Bi2MnHo6 in P-62m | r²SCAN+rVV10 | Mn site magnetic moment without 4f moments -3.68 Bohr magnetons
Er3Fe5O12 in Ia-3d | r²SCAN+U | O site magnetic moment without 4f moments 0.07 Bohr magnetons
Mn2Nd5O12 in C2/m | r²SCAN+U | Mn site magnetic moment without 4f moments 2.60 Bohr magnetons
PuDy3K4S8 in R-3m | r²SCAN+rVV10 | Pu site magnetic moment without 4f moments 4.71 Bohr magnetons